{"compound": "LaAgSn2Te4", "space_group": "P2/m", "method": "r²SCAN+rVV10", "principal EFG component V_zz at the Ag site [×10²¹ V/m²]": 2.11, "(V_xx − V_yy)/V_zz at the Ag site": 0.12, "principal EFG component V_zz at the La site [×10²¹ V/m²]": -2.44, "(V_xx − V_yy)/V_zz at the La site": 0.20, "size of the La NMR quadrupolar coupling C_Q [MHz]": 12.1, "highest nuclear quadrupole resonance frequency of lanthanum [MHz]": 2.59}
{"compound": "La3Ir2Ga3", "space_group": "#12", "method": "DFT (r2SCAN)", "average Bader charge of La [e]": 1.40, "average Bader charge of Ir [e]": -1.39, "average Bader charge of Ga [e]": -0.47}
{"compound": "Na3Mg2US6", "space_group": "#12", "method": "DFT (r2SCAN)", "C11 [GPa]": 99.8, "C12 [GPa]": 34.9, "C13 [GPa]": 27.1, "C22 [GPa]": 99.8, "C23 [GPa]": 27.4, "C33 [GPa]": 81.5}
{"compound": "Hf4Cu2O", "space_group": "Fd-3m", "method": "DFT (r2SCAN)", "total magnetic moment per atom [Bohr magnetons per atom]": 0.17}
{"compound": "Sc2Te3", "space_group": "#15", "method": "hybrid DFT (HSE06)", "calculated direct band gap [eV]": 0.92, "bandgap calculated with spin–orbit coupling (SOC) [eV]": 0.19, "calculated minimum vertical band gap in the presence of SOC [eV]": 0.89}
{"compound": "Ti3Zn2In", "space_group": "#123", "method": "DFT (r2SCAN)", "principal EFG component V_zz at the Zn site [×10²¹ V/m²]": -4.83, "(V_xx − V_yy)/V_zz at the Zn site": 0.00, "size of the Zn NMR quadrupolar coupling C_Q [MHz]": 14.3, "highest nuclear quadrupole resonance frequency of zinc [MHz]": 4.28, "principal EFG component V_zz at the In site [×10²¹ V/m²]": -11.9, "(V_xx − V_yy)/V_zz at the In site": 0.00}
{"compound": "La2Rh3PdGa4", "space_group": "P-4m2", "method": "DFT (r2SCAN)", "Pd–Ga nearest-neighbor distance [Å]": 2.51, "Rh–Ga nearest-neighbor distance [Å]": 2.51, "La–Rh nearest-neighbor distance [Å]": 3.28}
{"compound": "Cs2ScGaSe4", "space_group": "#70", "method": "r²SCAN+rVV10", "convex hull distance ΔE_hull [meV atom⁻¹]": 71, "cohesive energy E_c [eV atom⁻¹]": 3.91, "ρ [g/cm³]": 4.12}
{"compound": "CeNiSi2", "space_group": "#63", "method": "DFT (r2SCAN)", "Ce 5d electron count per atom (filled states)": 2.6, "DOS-weighted average of E − E_F over occupied Ce 5d states [eV]": -2.86, "Ce 4f electron count per atom (filled states)": 1.1, "DOS-weighted average of E − E_F over occupied Ce 4f states [eV]": -0.55, "Ni 3d electron count per atom (filled states)": 8.8, "DOS-weighted average of E − E_F over occupied Ni 3d states [eV]": -2.62}
{"compound": "K4Ru2OCl10", "space_group": "#139", "method": "r²SCAN+rVV10", "bulk modulus B_0 [GPa]": 21}
{"compound": "Ti6Al7", "space_group": "#166", "method": "DFT (r2SCAN)", "cell volume per atom [Å³/atom]": 16.1}
{"compound": "Fr2KGdI6", "space_group": "#225", "method": "r²SCAN+rVV10 shifted to the HSE06 gap", "direct absorption onset at α = 10 μm⁻¹ [eV]": 5.15, "α_direct at λ = 589 nm [per μm]": 0.00, "maximum theoretical PV efficiency for a 0.5-micrometer-thick absorber (direct absorption only) [%]": 0.0}
{"compound": "SrPd3Al2", "space_group": "#63", "method": "DFT (r2SCAN)", "Pd–Al nearest-neighbor distance [Å]": 2.49, "Sr–Pd nearest-neighbor distance [Å]": 3.14}
{"compound": "C22H18Ag4N4O8", "space_group": "P-1", "method": "r²SCAN+rVV10", "formation energy [eV atom⁻¹]": -0.26}
{"compound": "Ca3SbP", "space_group": "#12", "method": "r²SCAN+rVV10", "formation energy [eV atom⁻¹]": -1.24}
{"compound": "CaRh2Sn", "space_group": "#225", "method": "DFT (r2SCAN)", "Ca-3d N(E_F) per eV per Ca atom": 0.11, "Rh-4d N(E_F) per eV per Rh atom": 0.34, "Sn-5s N(E_F) per eV per Sn atom": 0.011, "Sn-5p N(E_F) per eV per Sn atom": 0.28}
{"compound": "BaCo4Sb12 skutterudite", "method": "DFT (r2SCAN)", "mean Co spin moment together with the spin it induces in its surroundings [μB]": 0.50}
{"compound": "CaCoOS", "space_group": "#186", "method": "DFT (r2SCAN)", "conduction-band effective mass [m₀]": 4.50}
{"compound": "CaPt3Ga2", "space_group": "P6/mmm", "method": "DFT (r2SCAN)", "DOS at E_F [per eV per atom]": 0.20}
{"compound": "Mg2Pd8Zn", "space_group": "#123", "method": "DFT (r2SCAN)", "imaginary part of the interband dielectric function at 0.5 eV": 83, "imaginary part of the interband dielectric function at 0.75 eV": 73, "imaginary part of the interband dielectric function at 1 eV": 44, "imaginary part of the interband dielectric function at 1.25 eV": 30, "imaginary part of the interband dielectric function at 1.5 eV": 21, "imaginary part of the interband dielectric function at 2 eV": 17}
{"compound": "Ra3P2S8", "space_group": "P-3m1", "method": "r²SCAN+rVV10", "cell volume per atom [Å³/atom]": 26.7}
{"compound": "LaNiCu", "space_group": "C2/m", "method": "DFT (r2SCAN)", "reflectance (λ = 450 nm) [%]": 52, "reflectance (λ = 550 nm) [%]": 55, "reflectance (λ = 633 nm) [%]": 56, "reflectance (λ = 650 nm) [%]": 57}
{"compound": "TlUV2O8", "space_group": "#164", "method": "r²SCAN+U shifted to the HSE06 gap", "n_∞": 1.96, "high-frequency dielectric constant ε_∞": 3.85, "589 nm refractive index": 2.02, "long-wavelength refractive-index anisotropy": 0.079, "birefringence Δn at 589 nm": 0.076, "constringence": 22}
{"compound": "Sc3Zn4Ga2", "space_group": "#12", "method": "DFT (r2SCAN)", "bulk modulus B_0 [GPa]": 89}
{"compound": "Ca2Pd3Sb2", "space_group": "#12", "method": "DFT (r2SCAN)", "ρλ along the worst axis [×10⁻¹⁶ Ω m²]": 42.4}
{"compound": "Sr2Pd3In6", "space_group": "#189", "method": "DFT (r2SCAN)", "average Bader charge of Sr [e]": 1.42, "average Bader charge of Pd [e]": -1.01, "average Bader charge of In [e]": 0.03}
{"compound": "ScPdGa2", "space_group": "Pnma", "method": "DFT (r2SCAN)", "reflectance (λ = 450 nm) [%]": 53, "reflectance (λ = 550 nm) [%]": 56, "reflectance (λ = 633 nm) [%]": 56, "reflectance (λ = 650 nm) [%]": 56}
{"compound": "YIr4Zn8", "space_group": "#139", "method": "DFT (r2SCAN)", "plasma energy ħω_p [eV]": 4.77, "Fermi-surface rms average of v_F [×10⁵ m/s]": 6.76, "ρ_0λ product [×10⁻¹⁶ Ω m²]": 15.7, "minimum plasma frequency [eV]": 4.04, "plasma frequency along the direction where it is highest [eV]": 5.09, "product of bulk resistivity and mean free path (ρ_0λ) along the optimal axis [×10⁻¹⁶ Ω m²]": 14.4}
{"compound": "Li6I5Br", "space_group": "C2/m", "method": "r²SCAN+rVV10", "m_e* (4° from [100]) [m₀]": 0.33, "b-axis electron effective mass [m₀]": 0.35, "effective mass of electrons at an angle of 4° to the normal of the ab plane [m₀]": 0.47}
{"compound": "Nb2PtSn", "space_group": "P4/mmm", "system": "119Sn Mössbauer spectrum", "method": "DFT (r2SCAN)", "isomeric shift of Sn referred to CaSnO3 or SnO2 [mm/s]": 1.36, "electric quadrupole splitting at the tin nucleus [mm/s]": 1.00, "principal EFG component V_zz at the Sn site [×10²¹ V/m²]": -12.1, "(V_xx − V_yy)/V_zz at the Sn site": 0.00}
{"compound": "C14H12N2O2", "space_group": "#14", "method": "hybrid DFT (HSE06)", "calculated direct band gap [eV]": 2.86, "bandgap calculated with spin–orbit coupling (SOC) [eV]": 2.83}
{"compound": "Sr2IrCu3Ga4", "space_group": "P-4m2", "method": "DFT (r2SCAN)", "calculated VBM–CBM gap [eV]": 0.00}